DFT results

## ZrPtS4 (P2/c, #13)
HSE06@PBE results
calculated direct band gap: 1.586 eV

## HfZrSi2O8 (Amm2, #38)
HSE06 results
calculated direct band gap: 4.841 eV